DFT results

* NbMoRuC (P-6m2): vdW-DF3-opt1 (remark: doubtful: it includes the strain energy of another functional's geometry) formation enthalpy -0.20 eV/atom
* Mg4Pd2GaAl (P-6m2): r2SCAN+SOC (remark: doubtful: it includes the strain energy of another functional's geometry) formation enthalpy -0.50 eV/atom